Computed values

One Ar atom in HfO2 in non-crystalline form (at one cell's bottleneck, in a ring of 4 Hf and 4 O atoms, centred 2.03 Å from the nearest atom of the undisturbed glass, closest contact Ar to O 2.41 Å, at the transition state) was studied in r²SCAN+rVV10 (remark: a learned potential made the glass; bonds of the glass change; a lower path may be missing), where its harmonic wavenumber of the guest with the glass held still (highest mode) equals 350 cm-1 and its harmonic wavenumber of the guest with the glass held still (2nd highest mode) equals 330 cm-1. adsorbed SiH4 on a bare β-Si3N4 (10-10) surface (coverage 0.76 per nm², intact) was studied in RPA@PBEsol//r²SCAN+rVV10 (remark: not checked against measurements; at best metastable, as a reacted form is lower in r2SCAN+rVV10), where its adsorption energy (negative if bound) equals -0.47 eV. A Ga atom (neighbours O at 1.79, 1.84, 1.87 and 1.87 Å; nearest metal Ga at 3.08 Å; 2.82 Å from the defect) at interstitial H (charge +1; as a hydroxyl; nearest metals Ga at 2.4 Å, In at 2.6 Å, Zn at 2.6 Å, Ga at 2.8 Å and In at 3.1 Å) in In-Ga-Zn oxide (amorphous, 3:2:1 metal atomic ratio) was studied in HSE06 on r²SCAN geometries (remark: such values missed their lab check; a learned potential made the glass; the sign means little, as η is near 1), where its quadrupole coupling C_Q of ⁷¹Ga equals -14.6 MHz and its field-gradient asymmetry η equals 0.91. Within optB88-vdW//rev-vdW-DF2, the reaction CH3NH2* → CH3NH* + H* on Si-terminated HfSi(210) (axes b < c < a) (remark: the same calculation in rev-vdW-DF2 missed its lab check) is found to have an activation barrier from the adsorbed reactant of 1.16 eV and an energy of the transition state relative to the gas-phase reactant of -0.37 eV. The etch step *Ga + *OH + HCl(g) + H2O(g) → *Ga-Cl + H2O(g) + H2O(g) (HCl turning OH into H2O, with H2O as the proton's relay) on (10-10)-oriented GaN with one Ga–OH bond per surface Ga and one N–H bond per surface N (0.99 nm² cell) was studied in rev-vdW-DF2//r²SCAN+rVV10 (remark: not checked against measurements), where its activation barrier (from an intermediate) equals 0.29 eV, its transition-state energy (relative to the separated reactants) equals -0.90 eV, its reverse barrier (from the adsorbed products) equals 0.44 eV and its overall barrier (largest rise from any state to a later one, desorption included) equals 0.80 eV. An O atom (neighbours Zn at 1.92 Å (which has 4 O), Zn at 2.00 Å (4 O), Zn at 2.01 Å (4 O), Zn at 2.05 Å (4 O); 2.42 Å from the defect) at an O vacancy (charge +2; the missing O was bonded to 1 Ga and 3 Zn; nearest metals Zn at 2.2 Å, Zn at 2.4 Å, Ga at 2.4 Å, Zn at 2.6 Å and Ga at 3.1 Å) in In-Ga-Zn oxide (amorphous, 1:1:4 metal atomic ratio) was studied in r2SCAN (remark: such values missed their lab check; a learned potential made the glass), where its quadrupole coupling C_Q of ¹⁷O equals -1.44 MHz and its field-gradient asymmetry η equals 0.51. Within HISS, an unsaturated bond on a Si atom bonded to three N atoms, close to the interface of Si3N4 on the polar faces of Al0.25Ga0.75N (1.0 Å into the amorphous Si3N4 from interface 2, the N face, (000-1), of Al0.25Ga0.75N against Si3N4, total charge 0, reaction: Si• + H2 → Si-H + H) (remark: one path at one site in one model; not checked against measurements) is found to have an energy of the initial state relative to the neutral dangling bond alone and H2 in the gas of 0.13 eV, an energy of the transition state relative to the neutral dangling bond alone and H2 in the gas of 0.71 eV and a reaction energy from separated reactants to separated products of 0.50 eV. the gas-phase dissociation SiH2(iPr)⁻ → SiH2 + iPr⁻ was studied in ωB97M-V//ωB97X-D3(BJ) (remark: not checked against measurements), where its dissociation energy at 0 K equals 3.93 eV. Within PBEsol ΔSCF on r²SCAN+rVV10 geometries, a Br atom (bonded to Al of the surface) of reacted SiBr4 (split into Br3Si (on Al and O) and Br (on Al)) on bare, unpassivated (0001) surface of the α polymorph of Al2O3 (coverage 0.73 per nm²) (remark: not checked against measurements; other products may be lower) is found to have a core-level Br 3d5/2 binding-energy shift (relative to Br bonded to Si in gaseous SiBr4) of -3.32 eV. ion-pair production in the gas phase (e + PtCl2 → PtCl⁺ + Cl⁻ + e) was studied in PBE0-D3(BJ)//ωB97X-D3(BJ) (remark: not checked against measurements), where its thermochemical threshold energy at 0 K equals 9.60 eV. Within harmonic transition-state theory on rev-vdW-DF2, the surface reaction Ru(cyclo[C(CHCH3)CHCHCHCHCH])(CH2CHCHCH2)_ads → Ru(CH2CHCHCH2)_ads + cyclo[C(CHCH3)CHCHCHCHCH]_ads on Ru(10-11) (remark: this method missed its lab check on barriers; a bond is so stretched that an adsorbate may be little more than its pieces; no saddle, and the path may rise further) is found to have a log10 of the forward rate constant in s⁻¹ (200 °C) of 11.5, a log10 of the forward rate constant in s⁻¹ (300 °C) of 11.8 and a log10 of the forward rate constant in s⁻¹ (400 °C) of 11.9. A Cl atom (bonded to Si of the surface) of reacted ClF3 (split into Cl (on Si) and 3 × F (on Si)) on silicon (100) surface in the 2×1 reconstruction with one hydrogen atom bonded to each dimer atom (coverage 0.85 per nm²) was studied in r²SCAN ΔSCF on r²SCAN+rVV10 geometries (remark: not checked against measurements; other products may be lower), where its core-level Cl 2p3/2 binding-energy shift (relative to Cl bonded to 3 F in gaseous ClF3) equals -8.96 eV, its initial-state part of the Cl 2p3/2 shift (relative to Cl bonded to 3 F in gaseous ClF3) equals -6.42 eV and its final-state (screening) part of the Cl 2p3/2 shift (relative to Cl bonded to 3 F in gaseous ClF3) equals -2.54 eV. gaseous Ta(NtBu)(NMe2) (name: (tert-butylimido)(dimethylamido)tantalum) was studied in ωB97M-V//ωB97X-D3(BJ), where its ground-state spin multiplicity equals 1. The reaction O-H* + MoO2Cl2 → O-MoO2Cl* + HCl at a full inhibitor layer of aniline (bound by aniline + OH* → C6H6N* + H2O; 3.4 per nm²), less one molecule per cell, on amorphous SiO2 with 4.1 OH per nm² (1.45 nm² cell, gas at 10 Pa) was studied in transition-state theory on HSE06-D3(BJ)//r²SCAN+rVV10 (remark: not checked against measurements; one patch of a glass that a learned potential made; the slab has a lower form; with estimated vibrations), where its Arrhenius activation energy of the reaction from the adsorbed state (400 °C) equals 0.99 eV, its log10 of the rate constant of the reaction from the adsorbed state in s⁻¹ (400 °C) equals 5.8, its log10 of the reverse rate constant in s⁻¹ (400 °C) equals 9.4 and its log10 of the reaction probability per collision (400 °C) equals -6.6. the gas-phase reaction SiH3(CF3) → SiH2 + CHF3 was studied in transition-state theory on ωB97M-V//PBE0-D3(BJ) (remark: not checked against measurements), where its log10 of the high-pressure rate constant in s⁻¹ (200 °C) equals -20.1, its log10 of the high-pressure rate constant in s⁻¹ (300 °C) equals -14.2 and its log10 of the high-pressure rate constant in s⁻¹ (400 °C) equals -10.0. Substitutional Ta on the Al site (Ta_{Al}) in w-AlN (neutral, 2 unpaired electrons, 1e20 defects/cm³, averaged over directions) was studied in r²SCAN + T-matrix and Boltzmann transport (remark: this method missed its lab check; leaves out scattering by the defect's spin or reorientation), where its lattice thermal conductivity at 300 K (free paths limited by boundaries to 20 nm) equals 27.7 W/(m K), its lattice thermal conductivity at 300 K (free paths limited by boundaries to 100 nm) equals 53.4 W/(m K) and its lattice thermal conductivity at 300 K (free paths limited by boundaries to 1000 nm) equals 74.9 W/(m K). Within r²SCAN+rVV10, the reaction Hf-N + HF → Hf-F + H-N of one molecule with one Hf-N bond in Hf2Si2O5N2 in non-crystalline form (at one 2.09 Å bond picked for a low transition state, with the attacked Hf bonded to 3 O and 3 N, and the leaving N to 1 Si and 2 Hf at angles of 111° and 122° to the bond) (remark: a learned potential made the glass; other bonds change too; the molecule falls apart with no barrier; the attacked bond doesn't fully break) is found to have a zero-point correction to the reaction energy (from the free gas and the empty glass) of 0.13 eV. Within rev-vdW-DF2, the reaction CH3NHCCH2* → CH2CNHCH2* + H* on Ni(111) (remark: this method missed its lab check) is found to have an activation barrier from the adsorbed reactant of 0.84 eV. An O atom (bonded to 2 In, 1 Ga and 1 Zn at 1.94 to 2.28 Å) in am-InGaZnO4 (defect-free, quenched sample 2) was studied in HSE06 on r²SCAN geometries (remark: such values missed their lab check; a learned potential made the glass; the sign means little, as η is near 1), where its quadrupole coupling C_Q of ¹⁷O equals 2.15 MHz. a shorted capacitor of polar (Pca21) ZrO2 (001) between N-ended MoN(0001) electrodes (8 cation planes thick, NiAs-type MoN strained to fit the film, abrupt single-domain model, polarization counted from cubic fluorite, planes counted from the interface that the polarization points away from) was studied in r²SCAN+rVV10 (remark: not checked against measurements; the electrode is strained by up to 7.6%; an electrode reconstructed), where its mean cation Bader charge in cation plane 1 equals 2.65 e, its mean cation Bader charge in cation plane 2 equals 2.67 e, its mean cation Bader charge in cation plane 3 equals 2.67 e, its mean cation Bader charge in cation plane 4 equals 2.68 e, its mean cation Bader charge in cation plane 5 equals 2.68 e and its mean cation Bader charge in cation plane 6 equals 2.68 e. Within transition-state theory on RPBE with r²SCAN+rVV10's prefactor, a single Mo adatom at a close-packed step of Cu(100) (remark: the same calculation in r2SCAN+rVV10 missed its lab check on barriers; the adatom is metastable, as it's lower once it enters or rearranges the surface) is found to have a rate per path of hopping along the step's foot (25 °C) of 4.1e+07 s⁻¹, a rate per path of hopping along the step's foot (100 °C) of 3.7e+08 s⁻¹, a rate per path of hopping along the step's foot (250 °C) of 4.6e+09 s⁻¹ and a rate per path of hopping along the step's foot (400 °C) of 1.9e+10 s⁻¹. Within PBEsol (partly with r²SCAN force constants) + T-matrix and Boltzmann transport, substitutional Co on the Si site (Co_{Si}) in beta-SiC (charge +1, no free-carrier scattering, 1e20 defects/cm³) (remark: the same calculation in r2SCAN missed its lab check on dopants that give free carriers; the defect's scattering is probably a little low; from a small supercell, whose images affect the defect strongly) is found to have a mean phonon-defect scattering rate from the force-constant change alone (2 THz) of 0.066 ns⁻¹, a mean phonon-defect scattering rate from the force-constant change alone (3 THz) of 0.36 ns⁻¹, a mean phonon-defect scattering rate from the force-constant change alone (4 THz) of 1.2 ns⁻¹, a mean phonon-defect scattering rate from the force-constant change alone (6 THz) of 6.2 ns⁻¹, a mean phonon-defect scattering rate from the force-constant change alone (8 THz) of 37 ns⁻¹ and a mean phonon-defect scattering rate from the force-constant change alone (12 THz) of 50 ns⁻¹. An O atom (bonded to 1 In and 2 Ga; 3.94 Å from the defect) at interstitial H (charge +1; as a hydroxyl; nearest metals Ga at 2.3 Å, In at 2.5 Å, Ga at 2.7 Å, Ga at 2.8 Å and In at 3.1 Å) in a-InGaO (In:Ga = 1:2) was studied in r2SCAN (remark: not checked against measurements; a learned potential made the glass; without the cell's charged background, about 0.2 eV higher per unit of positive charge; with the core hole its sign may differ), where its initial-state O 1s binding-energy shift (relative to its element's mean in the defect-free film) equals 0.40 eV and its initial-state O 1s binding-energy shift (relative to the same atom without the defect) equals -0.09 eV. polar orthorhombic (Pca21) ZrO2 with Ta on 12.5% of the cation sites and N on 6.25% of the anion sites (stress-free, one quasi-random Zr28Ta4O60N4 cell, uniform polarization reversal with the polar and spacer layers swapping roles) was studied in HSE06 on r²SCAN+rVV10 geometries (remark: the band's highest image may be no saddle; another path to the same state is lower), where its calculated band gap (at the transition state) equals 4.85 eV.